Calculated properties

formula & case & theory & remark & share of the assigned vibration in the band [%] \\
\hline
α-cristobalite SiO2(101) with 4.9 single silanols per nm² & band of the symmetric Mo-O stretch of OH bonded to Mo (mixed with the motion of the slab's own bonds; one mode per cell) at the reacting site after the step O-MoCl3(OH)* + H2O → O-MoCl2(OH)2* + HCl (earlier: MoCl5 binds at O-H and loses Cl as HCl, then H2O replaces the grafted group's Cl with OH, releasing HCl), 1.6 nm² cell & r2SCAN+rVV10 & the product may have lower forms; less sure, as it couples to atoms that were held & 48 \\